compound & case & functional & remark & result \\
\hline
amorphous InGaZnO$_4$ generated with a cooling rate of 3 K/ps & Zn atom (neighbours O at 1.94, 1.98 and 2.02 Å; nearest metal Ga at 2.84 Å; 2.06 Å from the defect) at an O vacancy holding one H (charge 0; as H on metal; the missing O was bonded to 1 In, 1 Ga and 2 Zn; nearest metals Ga at 1.8 Å, Zn at 2.1 Å, In at 2.4 Å, Zn at 2.5 Å and Ga at 3.5 Å) & LAK on r2SCAN geometries & not checked against measurements; a learned potential made the glass; it may ionize in a larger cell; the isotropic part lacks core polarization; this form is never the stable one in HSE06 & a$_{iso}$(⁶⁷Zn) 204 MHz; smallest-magnitude ⁶⁷Zn A-tensor principal component 193 MHz; ⁶⁷Zn hyperfine principal value (intermediate in magnitude) 194 MHz; principal ⁶⁷Zn hyperfine coupling constant of largest magnitude 224 MHz \\
bare Ru(0001) & reaction SiH2(NEt2)2 → SiH(NEt2)2* + H* (SiH2(NEt2)2 = bis(diethylamino)silane) at a full inhibitor layer of (dimethylamino)trimethylsilane (bound by SiMe3(NMe2) → SiC5H14N* + ½ H2; 1.9 per nm²), less one molecule per cell,, 1.57 nm² cell & optB88-vdW//r2SCAN+rVV10 & not checked against measurements; the inhibitors move aside, over an unknown barrier & ΔE$_{TS}$ (vs. separated reactants) -3.39 eV; activation barrier from the adsorbed state 0.00 eV; reaction energy to the adsorbed products, relative to the separated reactants -3.48 eV \\
non-crystalline SiBCN with 8 atom % H (represented by Si$_{28}$B$_{24}$N$_{54}$C$_8$H$_{10}$) & one H2 molecule, lowest-energy interstitial site of one cell, centre 2.31 Å from the nearest pristine host atom, shortest nonbonded contact H···H 2.31 Å & r2SCAN+rVV10 & not checked against measurements; the glass is a bond-switching model; for the intact gas, which may also react with the glass & E$_{sol}$ (vs. free gas, < 0 if bound) -0.16 eV; solution-energy zero-point correction ΔE$_{ZPE}$ 0.07 eV \\
H$_2$* → 2 H* on CH$_2$CHCH$_2$-precovered Ir(111) (1.9 CH$_2$CHCH$_2$/nm²) & lateral cell area: 1.03 nm² & r2SCAN+rVV10//rev-vdW-DF2 & the same calculation in rev-vdW-DF2 missed its lab check on clean surfaces' barriers; the saddle is mainly another motion than the bond's breaking; the clean surface's value is doubtful & ΔΔE_TS (covered − clean, each vs. gas phase) 0.05 eV \\
amorphous SiO2 with 4.1 F per nm² & etch step (*O)SiF3 + FNO(g) → *ONO + SiF4(g) (FNO breaking the last Si-O back bond; once the site has reacted with 1 HF), at the Si that starts bonded to F at 1.56, F at 1.57, F at 1.57 and O at 1.61 Å, whose 1.61 Å bond breaks, 1.45 nm² cell & r2SCAN+rVV10 & one patch of a glass that a learned potential made; one site of one small amorphous model; the surface is metastable, as it has a lower form & ZPE correction to the activation energy from the adsorbed state 0.03 eV; ΔZPE (separated reactants → TS) 0.05 eV; zero-point energy term in the adsorption energy of the pre-reaction complex 0.02 eV; change in zero-point energy from isolated reactants to isolated products 0.00 eV \\
bcc-Mo bicrystal, asymmetric Σ23 (5 -14 3)/(-5 -13 6), 40.5°, with O interstitial at the boundary & 86 sites prescreened with a machine-learned potential, this one at rank 73 from the most stable, 0.66 solute atoms per square nanometre & r2SCAN & not checked against measurements; it moved off that site as it relaxed & segregation energy relative to the most stable bulk Mo site (negative = bound) -1.13 eV \\
amorphous HfO2 with 6.7 F per nm² & Mo atom (in ClMoO2; bonded to 2 O and Cl, and to O of the surface) of reacted MoO2Cl2 (split into ClMoO2 (on Hf and O) and Cl (on Hf)), coverage 0.84 per nm² & r2SCAN on r2SCAN+rVV10 geometries & one small patch, and a learned potential made the glass; the surface is metastable, as it has a lower form; other products may be lower; less sure, as electrons probably drifted into a level that the hole pulls down & atoms-in-molecules (AIM) charge on Mo with the core vacancy present and its charge counted 2.27 e; Bader electrons gained by the adsorbate upon core-hole creation (overestimates the charge transfer) 0.55 \\
B4-type AlN with 16.7% of its cation sites occupied by Y, columnar dopant ordering along the c axis & σ = 0, Al$_{40}$Y$_8$N$_{48}$ supercell, monodomain & r2SCAN+rVV10 & not checked against measurements & stiffness coefficient C11 322 GPa; stiffness coefficient C12 147 GPa; stiffness coefficient C13 111 GPa; stiffness coefficient C33 324 GPa; stiffness coefficient C44 100 GPa \\
wurtzite AlN & tantalum substituting for aluminum, charge state +2 & HSE06 (partly with r2SCAN force constants) + T-matrix & not checked against measurements; the defect's scattering is probably a little low; a weak resonance can come from the cell's size & ν$_{res}$ for phonon scattering 3.3 THz \\
180° ferroelectric domain wall lying in the (10-10) plane of wurtzite AgI & zigzag IDB*, +3% biaxial strain in the c-plane & HSE06 on r2SCAN+rVV10 geometries & not checked against measurements & wall energy 84.3 mJ/m²; areal energy barrier for rigid domain-wall motion by one step 52.8 mJ/m² \\
amorphous indium gallium zinc oxide with an atomic ratio of In:Ga:Zn = 1:3:2 & O atom (bonded to 2 Ga and 1 Zn; to 2 Ga and 2 Zn without the defect; 2.78 Å from the defect) at an O vacancy holding two H (charge +2; as one H on metal and a hydroxyl; the missing O was bonded to 1 Ga and 3 Zn; nearest metals Ga at 1.7 Å, Zn at 2.1 Å, Zn at 2.2 Å, Zn at 2.7 Å and Ga at 3.0 Å) & r2SCAN & not checked against measurements; a learned potential made the glass; includes a lasting rearrangement of the glass; without the cell's charged background, about 0.2 eV higher per unit of positive charge; with the core hole its sign may differ & O 1s XPS binding energy shift (initial-state approximation) referenced to the mean of all O sites in the defect-free film 0.55 eV; initial-state chemical shift of the O 1s XPS binding energy from the same atom's defect-free value 0.50 eV \\
SiGe (F-43m) with In on 3.7% of the Si sites (8.7×10²⁰ cm⁻³) & ordered alloy, periodic array of neutral dopants, at the undoped r2SCAN lattice, no spin-orbit coupling & HSE06 on r2SCAN geometries & not checked against measurements; the Fermi level is uncertain & depth of the Fermi level below the VBM 0.331 eV; distance of the Fermi level below the bottom of the conduction band 1.193 eV \\